First-principles data

SevenNet-0 (machine-learned potential) predicts that N substituting for O (3-fold site) in NaLiNb2O6 (R3) (1 in 24) has a substitution energy E_sub of 4.9 eV.
PBE predicts that the (111) facet of tungsten (W) (Im-3m) (film 21.1 angstroms in thickness) has an avg. NN distance r_NN of 2.682 angstrom, a separation of the film's two opposite outermost atomic planes of 19.66 angstrom and a shortest interatomic distance d_min of 2.497 angstrom.
PBE gives the (11-20) facet of ordered Sn0.5Ge0.5Se (R3m) (film 6.2 angstroms in thickness) an ionization potential of 4.7 eV.
WC predicts that CaMg4Y (P-6m2) has a ΔE_f of -0.1 eV/atom.
r2SCAN predicts that In6Ga4Al2As9N3 (P3m1) has a computed E_gap of 0.0 eV.
BLYP+D3 predicts that Cd6S5Se (P1) has a conduction-band effective mass of 0.12 m0.
HSE06@PBE predicts that a 2D slab of BiSb3Se3Te3 (Cm) (2-layer) has a computed E_gap of 0.7 eV.
r2SCAN+rVV10 gives MnFeP2Te6 (R3) an electronic DOS g(E_F) of 0.734 states/eV per atom, a degree of spin polarisation around E_F of -1.05 % and a maximum local spin moment of 3.760 μB.
vdW-DF2 gives the (100) surface of CoCuGe2 (Pmn21) (8.7 Å film) a work function of 4.6 eV.
PBE gives a film with its surfaces parallel to the (11-20) planes of niobium mononitride (NbN) (around 8 angstroms thick, outermost niobium swapped out for hafnium) a DOS within ~0.2 eV of E_F of 0.615 states/eV per atom.
HSE03 gives the point defect Va_{Al}⁰ in InAlO3 (P6_3/mmc) (30-site supercell) a computed maximum gap around the Fermi energy of 2.525 eV, a computed ε(lowest unoccupied) − ε(highest occupied) of 0.487 eV, a total spin magnetic moment of the cell of 3 μB and a maximum local spin moment of 0.632 μB.
PBE+D3(BJ) predicts that a 2D slab of ZrSnSe4 (P2/m) (thickness 1 layer) has a cleaving energy of 0.4 J m⁻².
PBE gives the (010) surface of Li4GeSiS6 (Cm) (5.9 Å film) an E_vac − E_CBM of 3.4 eV.
PBE predicts that the (11-20) surface of Ni2Cu (P-3m1) (5.0 Å film) has a surface energy σ of 2.1 J m⁻².
r2SCAN+rVV10 gives the (110) facet of PtNiSi2 (P4mm) (film 9.2 angstroms in thickness) a work function of 4.9 eV.
PBE gives ordered Sn0.5Ge0.5Se0.5Te0.5 (R3m) (remark: doubtful: it includes the strain energy of another functional's geometry) a ΔE_f of -0.2 eV/atom.